crystal  symmetry  case  theory  remark  result
orthorhombic Na2LiP  Cmcm, no. 63  -  r2SCAN+rVV10 with independent particles and r2SCAN+rVV10's gap, where absorption reaches 1 per μm  by direct transitions alone, 0.27 eV above the indirect gap  photon energy at which the absorption coefficient reaches 1 μm⁻¹ 1.55 eV
chalcopyrite CdSiAs2  I-42d  temperature: 300, grain: 50  Boltzmann equation in r2SCAN+rVV10  -  mean κ_lat at T = 300 K obtained by solving the phonon Boltzmann equation with r2SCAN force constants 7.43 W m-1 K-1; lattice thermal conductivity at 300 K for a grain size of 50 nm (dispersion-corrected r2SCAN) 2.4 W m-1 K-1
Bi2I5Cl  Cm  -  r2SCAN+rVV10  -  heat of formation -0.59 eV per atom
Rh3Se8  R-3  -  r²SCAN  -  magnetization M 0.00 μB per atom
α-AuSe  C2/m  -  r2SCAN+rVV10, from the optical spectrum  -  Drude plasma frequency 1.81 eV
hexagonal YRh4Al6  P-6m2, no. 187  -  r²SCAN  -  heat of formation -0.86 eV per atom
monoclinic Sn3SeS2  P2_1/c, no. 14  -  HSE06  -  computed electronic band gap 1.31 eV
monoclinic SbAsOS2  P2_1/c, no. 14  -  r²SCAN  -  minimum directional electron effective mass 0.28 m_e; heaviest principal electron mass 28.08 m_e; electron effective mass for density of states calculations 1.90 m_e; splitting between the lowest and next conduction bands at the conduction band minimum 0.02 eV; minimum energy separation to the next conduction band for states near the CBM 0.00 eV; splitting between the spin-up and spin-down conduction band minima 0.00 eV
rhombohedral BiMg2InO6  R3, no. 146  -  r²SCAN  -  heat of formation -1.99 eV per atom
rhombohedral SrTaN2  R-3m, no. 166  -  r²SCAN  -  crystal density 9.35 g cm⁻³; decomposition energy ΔEd (compound minus competing phases) 142 meV atom⁻¹; energy of cohesion 6.02 eV per atom; DOS at EF 0.34 per eV per atom
triclinic Li3BiBrCl5  P1, no. 1  -  r²SCAN  -  volume per atom 25.0 Å3/atom
monoclinic Bi2CdSe3Br2  C2/m, no. 12  -  HSE06  -  computed electronic band gap 1.60 eV
CuBe2GaS4  I-4  -  r2SCAN, of the electrons alone  -  n 2.438; double refraction 0.004
trigonal MgZn2As2  P-3m1, no. 164  -  r2SCAN+rVV10, averaged at 300 K  -  direction-averaged hole mass 0.75 m_e
monoclinic InTeBr  P2_1/c, no. 14  -  G0W0 with spin-orbit coupling  -  computed electronic band gap 2.80 eV
hexagonal Ca3Ga2Si4  P-62m, no. 189  -  r2SCAN, for the best-conducting or the mean polarisation  above a zero of ε1 at 1.88 eV that is too damped to count  lowest plasmon energy for the electric field along the most conductive direction or averaged over directions 14.09 eV